Computed values

compound; case; theory; remark; result
one H atom replacing one Al atom 5.3 Å under the Al-terminated (110) face of Al3Ta; H sits at the side of the vacancy, whose formation is included; rev-vdW-DF2; -; "height of H above the clean surface's top atoms -6.16 Å; displacement of H from the lattice site 1.21 Å; distance from H to the nearest Ta 1.84 Å; distance from H to the nearest Al 2.10 Å; Bader charge of H -0.61 e; largest displacement of a host atom 0.24 Å"
H atom transfer from adsorbed SiH2N(CH3)2 to the Si-terminated CoSi2(111) surface, leaving SiHN(CH3)2*; -; optB88-vdW//rev-vdW-DF2; not checked against measurements; reaction energy (each species adsorbed separately) 0.11 eV
gas-phase reaction [AlH2Et]2 → 2 AlH2Et; -; CCSD(T)//PBE0-D3(BJ); not checked against measurements; dissociation enthalpy at 298 K 147.3 kJ/mol
amorphous SiO2 with 4.1 OH per nm²; "tricarbonyl(trimethylenemethane)ruthenium adsorbed on a full inhibitor layer of methanesulfonic acid (bound by MeSO3H + OH* → CH3SO3* + H2O; 3.4 per nm²), 1.45 nm² cell, gas at 10 Pa"; transition-state theory on rev-vdW-DF2//r²SCAN+rVV10; "not checked against measurements; one patch of a glass that a learned potential made; the slab has a lower form; with estimated vibrations"; log10 of the equilibrium fractional coverage by the intact molecule, ignoring reactions (250 °C) -9.3